Simulation summary

formula  space group  theory  lowest zone-center optical phonon frequency (negative if imaginary) [cm⁻¹]
CuIn2  P-3m1, No. 164  GGA-PBEsol  57.12